Computed values

Q: What does MS-PBEl give for In$_3$AuBa$_2$ (Cm)?
A: The density of states within about 0.2 eV of the Fermi level is 0.658 states/eV per atom.

Q: What does DFT-PBEsol give for Mo$_5$V$_3$ (P4/mmm) (remark: doubtful: the average over energy may be far from the value at the Fermi level itself, and can even change the other way)?
A: The density of states within about 0.2 eV of the Fermi level is 0.564 states/eV per atom.

Q: What does WC give for Cs2KCuF6 (Fm-3m) (-0.8% biaxial strain in the (111) plane)?
A: The volume is 17.2 Å³/atom.

Task: estimate the DFT-PBEsol result for In$_4$NSb$_3$ (Amm2).
Answer: volume 28.8 Å³/atom